Simulation summary

crystal, symmetry, theory, result
Cr2MnAl, Immm, hybrid DFT (HSE06), computed band gap 0.00 eV
ordered SrRh2In0.5Ga1.5, P-4m2, DFT (r2SCAN), ρλ along the worst axis 40.7 ×10⁻¹⁶ Ω m²
C32H32CuN2O10, P-1, r²SCAN+rVV10, nitrogen site moment 0.05 μ_B; copper site moment 0.64 μ_B
InBaGe, P3m1, DFT (r2SCAN), imaginary part of the interband dielectric function at 0.5 eV 0.96; imaginary part of the interband dielectric function at 0.75 eV 5.0; imaginary part of the interband dielectric function at 1 eV 6.8; imaginary part of the interband dielectric function at 1.25 eV 6.1; imaginary part of the interband dielectric function at 1.5 eV 12; imaginary part of the interband dielectric function at 2 eV 16